Crystal & Symmetry & Case & Functional & Remark & Minimum C-B distance [Å] & C offset from the nearest ideal B position [Å] & Jump length λ of the carbon atom [Å] \\
\hline
TaB$_2$ & P6/mmm & interstitial carbon (C$_{\mathrm{i}}$) diffusion, highest saddle point along the three-dimensional migration path, C with 3 B in its first coordination shell & DFT-r2SCAN & the real crystal is probably full of vacancies, unlike this ideal one & 1.55 & 1.43 & 0.81 \\